wurtzite MgTe [P63mc], -1% uniaxial strain along [11-20] | LDA (VWN) | calculated minimum direct band gap 2.198 eV; vs expt.: unstrained MgTe (β, wurtzite, P63mc): band gap 3.49 eV (direct)
O2 Sc2 Se1 [P-3m1] | WC | calculated minimum direct band gap 1.988 eV
LiLaTe2 [R-3m] | LDA | calculated minimum direct band gap 1.751 eV
Ba1 Bi2 O4 [C2/m], under 1.5 GPa | r²SCAN+D3(BJ)-ATM | calculated minimum direct band gap 3.041 eV
Bi1 Na1 S1 Se1 [R3m] | GW (G0W0@HSE06) | calculated minimum direct band gap 2.335 eV
LaBrClI [Pm], +3.38% shear strain between [100] and [010] | HSE06 | calculated minimum direct band gap 3.911 eV | energy difference ΔE with respect to the unstrained lattice 2.305 meV atom⁻¹ | shear stress 0.674 GPa
AuGaS2 [R-3m] | LDA | calculated minimum direct band gap 1.288 eV
Mo1 O8 V2 [Cmm2], -2.25% axial strain in the [010] direction | GW (G0W0@HSE06) | calculated minimum direct band gap 3.193 eV